Q: What does HSE give for the complex formed by Y substituting for Zr and F substituting for O in monoclinic ZrO2 (charge -1, spin 1/2, on the O site with 3 Zr at a mean 2.09 Å, about C1 symmetry, nucleus: F with 2 Zr at 2.18 to 2.24 Å, 1 Y at 2.24 Å and 1 O at 2.51 Å, part of the defect, 2.18 Å from the atom with the most spin) (remark: in a test radical the isotropic part was over 25% off the all-electron value)?
A: The principal ¹⁹F hyperfine value (smallest in size) is 0.07 MHz, the principal ¹⁹F hyperfine value (middle in size) is -0.82 MHz, the principal ¹⁹F hyperfine value (largest in size) is 21.3 MHz and the core-polarization part of the isotropic ¹⁹F hyperfine coupling is -2.86 MHz.

Q: What does HSE give for the complex formed by Mn substituting for Ga and F substituting for N in wurtzite GaN (P6_3mc) (charge +1, spin 5/2, about Cs symmetry, nucleus: F with 3 Ga at 2.14 to 2.22 Å and 1 Mn at 2.29 Å, part of the defect, 2.29 Å from the atom with the most spin) (remark: in a test radical the isotropic part was over 25% off the all-electron value)?
A: The principal ¹⁹F hyperfine value (smallest in size) is 46.8 MHz, the principal ¹⁹F hyperfine value (middle in size) is 47.7 MHz, the principal ¹⁹F hyperfine value (largest in size) is 73.0 MHz and the core-polarization part of the isotropic ¹⁹F hyperfine coupling is -5.92 MHz.

Q: What does HSE give for the complex formed by F substituting for O and Al substituting for Ge in α-quartz GeO2 (charge -1, spin 1/2, about C1 symmetry, nucleus: F with 1 Al at 1.73 Å, part of the defect, 2.29 Å from the atom with the most spin) (remark: this charge is never the stable one; in a test radical the isotropic part was over 25% off the all-electron value)?
A: The principal ¹⁹F hyperfine value (smallest in size) is 631 MHz, the principal ¹⁹F hyperfine value (middle in size) is 632 MHz, the principal ¹⁹F hyperfine value (largest in size) is 1160 MHz and the core-polarization part of the isotropic ¹⁹F hyperfine coupling is -110 MHz.

Q: What does HSE give for the complex formed by F substituting for O and F substituting for O in bixbyite Y2O3 (charge +1, spin 1/2, about C1 symmetry, nucleus: F with 4 Y at 2.29 to 2.42 Å, part of the defect, 2.42 Å from the atom with the most spin) (remark: this charge is never the stable one; in a test radical the isotropic part was over 25% off the all-electron value)?
A: The principal ¹⁹F hyperfine value (smallest in size) is 172 MHz, the principal ¹⁹F hyperfine value (middle in size) is 175 MHz, the principal ¹⁹F hyperfine value (largest in size) is 254 MHz and the core-polarization part of the isotropic ¹⁹F hyperfine coupling is -14.0 MHz.